First-principles data

| Crystal | Symmetry | Theory | Result |
|---|---|---|---|
| BiSb7 | Pm | r2SCAN+rVV10 | number of electrons in occupied 6s states per Bi atom 1.9; occupied Bi 6s band centre relative to EF -11.30 eV; number of electrons in occupied 6p states per Bi atom 3.0; occupied Bi 6p band centre relative to EF -3.37 eV; number of electrons in occupied 5s states per Sb atom 1.8; occupied Sb 5s band centre relative to EF -9.48 eV |
| C10H12N4OS | P-1 | r2SCAN+rVV10 | number of electrons in occupied 2p states per N atom 3.4; DOS-weighted average of E − E_VBM over occupied N 2p states -5.73 eV; number of electrons in occupied 3p states per S atom 4.4; DOS-weighted average of E − E_VBM over occupied S 3p states -1.51 eV |
| Sr2Cu2Ag | Immm | DFT (r2SCAN) | number of electrons in occupied 3d states per Cu atom 9.9; occupied Cu 3d band centre relative to EF -2.79 eV; number of electrons in occupied 4d states per Ag atom 9.9; occupied Ag 4d band centre relative to EF -4.99 eV |
| RhIrCuGe | F-43m | DFT (r2SCAN) | number of electrons in occupied 4s states per Ge atom 1.4; occupied Ge 4s band centre relative to EF -10.22 eV; number of electrons in occupied 4p states per Ge atom 2.8; occupied Ge 4p band centre relative to EF -5.13 eV |
| Mg2SBr2 | R-3m | r2SCAN+rVV10 | number of electrons in occupied 3p states per S atom 5.5; DOS-weighted average of E − E_VBM over occupied S 3p states -1.67 eV; number of electrons in occupied 4p states per Br atom 5.7; DOS-weighted average of E − E_VBM over occupied Br 4p states -1.79 eV |
| Ba2PtAs3 | Fmmm | r2SCAN+rVV10 | number of electrons in occupied 4p states per As atom 4.0; occupied As 4p band centre relative to EF -2.95 eV |
| Tb3Ga5 | Pnma | DFT (r2SCAN) | number of electrons in occupied 5d states per Tb atom 2.2; occupied Tb 5d band centre relative to EF -1.95 eV; number of electrons in occupied 4s states per Ga atom 1.1; occupied Ga 4s band centre relative to EF -6.14 eV; number of electrons in occupied 4p states per Ga atom 2.1; occupied Ga 4p band centre relative to EF -2.56 eV |
| WMnCoIr | Pmmm | DFT (r2SCAN) | number of electrons in occupied 5d states per Ir atom 7.9; occupied Ir 5d band centre relative to EF -3.94 eV |
| Au6Zn12Ga | R-3 | DFT (r2SCAN) | number of electrons in occupied 4p states per Ga atom 3.0; occupied Ga 4p band centre relative to EF -4.14 eV |
| Zr4RhCu | I422 | DFT (r2SCAN) | number of electrons in occupied 4d states per Zr atom 3.1; occupied Zr 4d band centre relative to EF -1.52 eV; number of electrons in occupied 4d states per Rh atom 8.3; occupied Rh 4d band centre relative to EF -3.13 eV; number of electrons in occupied 3d states per Cu atom 9.6; occupied Cu 3d band centre relative to EF -3.70 eV |
| LaYGa2 | Amm2 | DFT (r2SCAN) | number of electrons in occupied 4s states per Ga atom 1.1; occupied Ga 4s band centre relative to EF -5.99 eV; number of electrons in occupied 4p states per Ga atom 2.4; occupied Ga 4p band centre relative to EF -1.69 eV |
| La2Pd2Zn3 | C2/m | DFT (r2SCAN) | number of electrons in occupied 3d states per Zn atom 10; occupied Zn 3d band centre relative to EF -7.39 eV |
| C10H9N3O2 | P21 | r2SCAN+rVV10 | number of electrons in occupied 2p states per N atom 3.4; DOS-weighted average of E − E_VBM over occupied N 2p states -4.08 eV |
| Eu2SnS4 | Pbam | r2SCAN+rVV10 | number of electrons in occupied 3p states per S atom 4.6; occupied S 3p band centre relative to EF -3.37 eV |
| NbPdPtAl | P4mm | DFT (r2SCAN) | number of electrons in occupied 4d states per Nb atom 4.2; occupied Nb 4d band centre relative to EF -2.37 eV; number of electrons in occupied 4d states per Pd atom 9.3; occupied Pd 4d band centre relative to EF -4.12 eV; number of electrons in occupied 5d states per Pt atom 9.0; occupied Pt 5d band centre relative to EF -4.52 eV |
| Ta3Co3C | Fd-3m | DFT (r2SCAN) | number of electrons in occupied 5d states per Ta atom 4.0; occupied Ta 5d band centre relative to EF -3.05 eV; number of electrons in occupied 3d states per Co atom 7.7; occupied Co 3d band centre relative to EF -2.64 eV; number of electrons in occupied 2p states per C atom 3.3; occupied C 2p band centre relative to EF -4.94 eV |
| RbTlCu2Cl4 | I222 | r2SCAN+rVV10 | number of electrons in occupied 4p states per Rb atom 6.0; DOS-weighted average of E − E_VBM over occupied Rb 4p states -10.39 eV; number of electrons in occupied 6s states per Tl atom 1.9; DOS-weighted average of E − E_VBM over occupied Tl 6s states -4.38 eV; number of electrons in occupied 6p states per Tl atom 0.8; number of electrons in occupied 3d states per Cu atom 9.7 |
| La2Co2SiC | Immm | DFT (r2SCAN) | number of electrons in occupied 5d states per La atom 2.1; occupied La 5d band centre relative to EF -2.53 eV; number of electrons in occupied 4f states per La atom 0.2; occupied La 4f band centre relative to EF -2.04 eV; number of electrons in occupied 3d states per Co atom 7.8; occupied Co 3d band centre relative to EF -2.25 eV |
| FePt2Cu | I4/mmm | DFT (r2SCAN) | number of electrons in occupied 3d states per Fe atom 6.4; occupied Fe 3d band centre relative to EF -3.84 eV; number of electrons in occupied 5d states per Pt atom 9.1; occupied Pt 5d band centre relative to EF -3.59 eV; number of electrons in occupied 3d states per Cu atom 9.7; occupied Cu 3d band centre relative to EF -2.60 eV |
| Ti2NiAs | P21/m | DFT (r2SCAN) | number of electrons in occupied 4p states per As atom 4.0; occupied As 4p band centre relative to EF -4.45 eV |
| C10H23NO4 | P-1 | r2SCAN+rVV10 | number of electrons in occupied 2p states per N atom 2.4; DOS-weighted average of E − E_VBM over occupied N 2p states -6.07 eV |
| 2H-NbS2 | - | r2SCAN+rVV10 | number of electrons in occupied 4d states per Nb atom 4.0; number of electrons in occupied 3p states per S atom 4.4; DOS-weighted average of E − E_VBM over occupied S 3p states -3.00 eV |
| Mo2O3F | Cmcm | r2SCAN+U | number of electrons in occupied 4d states per Mo atom 3.9; occupied Mo 4d band centre relative to EF -4.09 eV; number of electrons in occupied 2p states per O atom 4.9; occupied O 2p band centre relative to EF -4.82 eV; number of electrons in occupied 2p states per F atom 5.6; occupied F 2p band centre relative to EF -7.83 eV |
| Ca3Au7Si4 | C2/m | DFT (r2SCAN) | number of electrons in occupied 5d states per Au atom 9.7; occupied Au 5d band centre relative to EF -5.18 eV; number of electrons in occupied 3p states per Si atom 3.4; occupied Si 3p band centre relative to EF -3.50 eV |